Formula & Symmetry & Case & Method & Remark & Result \\
\hline
CH3C(CH)(CH3)NH2* + O* → CH3C(C)(CH3)NH2* + OH* on Mo(110) & - & - & rev-vdW-DF2 & this method missed its lab check & activation energy Ea (reference: reactants adsorbed separately) 1.30 eV \\
4H-metallic silver & #194 & cell and coordinates from the r²SCAN meta-GGA & LAK + Boltzmann transport with a constant relaxation time & the same calculation in r2SCAN missed its lab check on Hall coefficients for a constant mean free path & low-field ordinary Hall constant at 295 K for a field applied along the a direction (positive if hole-like) -1.00 ×10⁻¹⁰ m³/C; ordinary part of the weak-field Hall coefficient at 295 K for H//c (RH < 0 if electron-like) -0.833 ×10⁻¹⁰ m³/C; ordinary RH at 295 K (low-field limit, directional average, negative if electron-like) -0.946 ×10⁻¹⁰ m³/C \\
methylated amorphous SiO2 (a model of SiOCH), with 2.8 Si-CH3 and 1.4 OH per nm² & - & reaction [C2H3O2]* + Ru(dmpd)2 → dmpd* + [C2H3O2]Ru(dmpd) (Ru(dmpd)2 = bis(2,4-dimethylpentadienyl)ruthenium) at a full inhibitor layer of acetic acid (bound by AcOH + OH* → C2H3O2* + H2O; 0.7 per nm²), 1.45 nm² cell & rev-vdW-DF2//r2SCAN+rVV10 & not checked against measurements; one patch of a glass that a learned potential made; the by-product is still bonded; the slab may have a lower form & ΔE_rxn from separated reactants to the byproduct-bound intermediate 1.09 eV \\
H atom adsorbed on an otherwise clean β-Mo2N(001) slab & - & 0.69/nm² coverage & r2SCAN+rVV10 & the surface is metastable, as it has a lower form & shortest H-Mo bond length between adsorbate and surface 2.10 angstrom \\